At the B2GP-PLYP-D3(BJ)//ωB97X-D3(BJ) level, dissociative electron ionisation of isolated Rh(OH)₃ (products: Rh(OH)₂, OH⁺, 2 e⁻) (remark: not checked against measurements) shows a thermodynamic threshold energy at 0 K of 15.80 eV.
At the B2GP-PLYP-D3(BJ)//ωB97X-D3(BJ) level, the ion-pair dissociation channel e⁻ + InO₂ → InO⁺ + O⁻ + e⁻ (gas phase, cation as loosely bound fragments) (remark: not checked against measurements) shows a thermodynamic threshold energy at 0 K of 9.80 eV.
According to PBE0-D3(BJ)//ωB97X-D3(BJ), the gas-phase dissociative ionization e⁻ + Mg(SiH3)Cl → MgCl + SiH3⁺ + 2 e⁻ (remark: not checked against measurements) has a thermodynamic threshold energy at 0 K of 10.66 eV.
At the B2GP-PLYP-D3(BJ)//ωB97X-D3(BJ) level, the process CCl₂BrI(g) + e⁻ → CCl₂I(g) + Br⁺(g) + 2e⁻ (remark: this method's mean absolute error is over its lab check's limit) shows a thermodynamic threshold energy at 0 K of 13.86 eV.
According to B2GP-PLYP-D3(BJ)//ωB97X-D3(BJ), dissociative electron ionisation of isolated Ru(CO)₄(N₂) (products: Ru(CO)₄, N₂⁺, 2 e⁻) (remark: not checked against measurements) has a thermodynamic threshold energy at 0 K of 15.93 eV.
At the B2GP-PLYP-D3(BJ)//ωB97X-D3(BJ) level, the process GeI₂(g) + e⁻ → GeI(g) + I⁺(g) + 2e⁻ (remark: not checked against measurements) shows a thermodynamic threshold energy at 0 K of 12.98 eV.
According to ωB97M-V//ωB97X-D3(BJ), the gas-phase ion-pair formation e⁻ + SnMeBr3 → SnMeBr2⁺ + Br⁻ + e⁻ (remark: not checked against measurements) has a thermodynamic threshold energy at 0 K of 7.48 eV.
At the r²SCAN-D4//ωB97X-D3(BJ) level, the gas-phase dissociative electron attachment e⁻ + SnMe3(tBu) → SnMe2(tBu) + CH3⁻ (remark: not checked against measurements) shows a thermodynamic threshold energy at 0 K of 2.79 eV.